Computed values

Within r²SCAN, Ti2Rh9Pd [P4/mmm] is found to have an interband ε2 (3 eV) of 25 and an interband ε2 (5 eV) of 5.9.
Within r2SCAN+rVV10, FrLiS [P4/nmm] is found to have an electron mass (in the ab plane) of 0.36 m_e and an electron mass (along c) of 0.57 m_e.